| Formula | Case | Method | Ionization energy [eV] |
|---|---|---|---|
| LiAlF<sub>4</sub> | (110) slab, about 9 Å thick, with Br for the outermost F | HSE06@PBE | 8.25 |